DFT results

## cubic Li₃Se₄Ta (space group P4̄3m, #215), with the lattice vectors of Li₃VSe₄
r2SCAN results
average distance from each atom to its closest neighbor: 2.469 Å
average distance from the Ta site to its 4 nearest neighbors: 2.398 Å

## hexagonal InSc₃ (space group P6₃/mmc, #194), with the lattice vectors of Ti₃In
r2SCAN results
average distance from each atom to its closest neighbor: 2.900 Å
average distance from the Sc site to its 12 nearest neighbors: 2.944 Å

## rhombohedral In₂O₆SnSr (space group R3, #146), with the lattice vectors of CaIn₂SnO₆
r2SCAN results
average distance from each atom to its closest neighbor: 2.104 Å
average distance from the Sr site to its 6 nearest neighbors: 2.486 Å

## Y2PdNiAl4 (space group Amm2), on the lattice of Y2PdAuAl4
r2SCAN results
average distance from each atom to its closest neighbor: 2.591 Å
average distance from the Ni site to its 9 nearest neighbors: 2.728 Å

## tetragonal LaSnZn (space group P4/nmm, #129), with the lattice vectors of MgLaSn
r2SCAN results
average distance from each atom to its closest neighbor: 3.070 Å
average distance from the Zn site to its 12 nearest neighbors: 3.199 Å

## tetragonal B₃CPt₈ (space group P422, #89), with the lattice vectors of Fe₈B₃C
r2SCAN results
average distance from each atom to its closest neighbor: 2.145 Å
average distance from the Pt site to its 15 nearest neighbors: 2.495 Å

## monoclinic Ge₂Hg₂P₃Sb (space group C2, #5), with the lattice vectors of Hg₂Ge₂P₃As
PBEsol results
average distance from each atom to its closest neighbor: 2.385 Å
average distance from the Sb site to its 4 nearest neighbors: 2.636 Å

## orthorhombic AlAsInP (space group Pmm2, #25), (010) in-plane biaxial strain of -3.6%, no out-of-plane cell relaxation
r2SCAN results
average distance from each atom to its closest neighbor: 2.394 Å
shortest bond length from In to its first coordination sphere: 2.499 Å
longest center-to-vertex distance in the In coordination polyhedron: 2.546 Å